DFT results

a hydrogen-like model (on r²SCAN's band mass) gives a phosphorus substitutional in open-framework Si (Si24) (remark: a hydrogen-like estimate) an EC − ED of 0.03 eV and a depth ΔE of the deepest defect level from the closer of Ec and Ev of 0.03 eV.